First-principles data

[DFT (LDA)] LiGaO2 in P63/mmc: theoretical density = 4.295 g/cm^3, average nearest-neighbor distance = 1.805 Å, lattice parameter a = 2.963 Å, unit-cell edge length c = 11.05 Å, mean Li-site bond distance (CN = 2) = 1.743 Å; vs experiment: LiGaO2 (orthorhombic, class 2mm, Pna21): density = 4.19 g/cm³
[DFT-PBE] LiPtSc2 in Fm-3m, on the lattice of Sc2PtGa: D(E) averaged from about 0.2 eV below to about 0.2 eV above EF = 0.792 states/eV per atom, mean carrier speed at the Fermi energy = 2.279 10⁵ m/s
[SevenNet-0 (machine-learned potential)] Bi2PdPtY2 in R3m: formation energy per atom = -0.99 eV per atom
[DFT-PBEsol] Ge2LiN3 in Cmc21: mh* (harmonic average over directions) = 0.815 m_0
[DFT-PBE] SbSn in Pmna, -2% biaxial strain in the (001) plane (remark: doubtful): strain energy = 5.222 meV per atom
[DFT-PBEsol] NTiW in Cm: D(E) averaged from about 0.2 eV below to about 0.2 eV above EF = 0.369 states/eV per atom
[DFT-PBE] NbO2 in C2/m, -4.5% uniaxial strain along [001] (remark: doubtful: the average over energy may be far from the value at the Fermi level itself, and can even change the other way): D(E) averaged from about 0.4 eV below to about 0.4 eV above EF = 0.320 states/eV per atom
[DFT-PBE] In5N2Sb3 in R3m: mean atomic volume = 27.8 Å^3/atom